* C16H11ClOSe in P-1: r2SCAN+rVV10 nearest-neighbour C–H distance 1.08 angstrom, first-neighbor distance r(C–C) 1.37 angstrom, nearest-neighbour O–Se distance 1.66 angstrom, nearest-neighbour C–Cl distance 1.74 angstrom
* hexagonal TiNiGa in P-6m2, No. 187: r2SCAN nearest-neighbour Ni–Ga distance 2.38 angstrom, nearest-neighbour Ti–Ni distance 2.76 angstrom
* tetragonal BaMnIrP2 in I-4m2, No. 119: r2SCAN nearest-neighbour Ir–P distance 2.35 angstrom, nearest-neighbour Mn–P distance 2.35 angstrom, nearest-neighbour Ba–P distance 3.40 angstrom
* tetragonal BaAg2In2 in I4/mmm, No. 139: r2SCAN first-neighbor distance r(Ag–Ag) 2.83 angstrom, nearest-neighbour Ag–In distance 2.86 angstrom, nearest-neighbour Ba–Ag distance 3.63 angstrom
* monoclinic C17H15BrO2 in P21, No. 4: r2SCAN+rVV10 nearest-neighbour C–H distance 1.08 angstrom, nearest-neighbour C–O distance 1.23 angstrom, first-neighbor distance r(C–C) 1.35 angstrom, nearest-neighbour C–Br distance 1.90 angstrom
* tetragonal RbIF8 in P4/nmm, No. 129: r2SCAN nearest-neighbour I–F distance 1.91 angstrom, nearest-neighbour Rb–F distance 3.00 angstrom
* hexagonal ordered W0.5Mo0.5CoP2 in P-6m2, No. 187: r2SCAN nearest-neighbour Co–P distance 2.25 angstrom, nearest-neighbour Mo–P distance 2.47 angstrom, nearest-neighbour W–P distance 2.47 angstrom
* orthorhombic V5Fe5Si6 in Amm2, No. 38: r2SCAN first-neighbor distance r(Fe–Fe) 2.33 angstrom, nearest-neighbour Fe–Si distance 2.37 angstrom, nearest-neighbour V–Si distance 2.43 angstrom
* PdCu5 in Cmmm: r2SCAN first-neighbor distance r(Cu–Cu) 2.50 angstrom, nearest-neighbour Pd–Cu distance 2.59 angstrom
* rhombohedral ordered Ba0.375Ca0.625 in R-3m, No. 166: r2SCAN first-neighbor distance r(Ca–Ca) 3.97 angstrom, first-neighbor distance r(Ba–Ba) 4.15 angstrom
* TlFeScCl6 in C2: r2SCAN+U+rVV10 nearest-neighbour Fe–Cl distance 2.48 angstrom, nearest-neighbour Sc–Cl distance 2.48 angstrom, nearest-neighbour Tl–Cl distance 3.14 angstrom
* rhombohedral ordered K0.8Na0.2I in R-3m, No. 166: r2SCAN+rVV10 nearest-neighbour Na–I distance 3.29 angstrom, nearest-neighbour K–I distance 3.48 angstrom
* tetragonal ordered Cs0.25K0.75H in I4/mmm, No. 139: r2SCAN+rVV10 nearest-neighbour K–H distance 2.70 angstrom, nearest-neighbour Cs–H distance 2.93 angstrom
* monoclinic K2Ni2US4 in C2/m, No. 12: r2SCAN nearest-neighbour Ni–S distance 2.29 angstrom, nearest-neighbour U–S distance 2.67 angstrom, nearest-neighbour K–S distance 3.16 angstrom
* orthorhombic ordered W0.5Mo0.5Pt in Pmm2, No. 25: r2SCAN first-neighbor distance r(Mo–Mo) 2.73 angstrom, first-neighbor distance r(Pt–Pt) 2.73 angstrom, first-neighbor distance r(W–W) 2.73 angstrom
* K4U3S10 in I4mm: r2SCAN+rVV10 nearest-neighbour U–S distance 2.41 angstrom, nearest-neighbour K–S distance 3.08 angstrom